Computed values

| Compound | Space group | Functional | Atomic volume [Å³/atom] |
|---|---|---|---|
| K3CeF6 | P21/c | r²SCAN+U | 19.6 |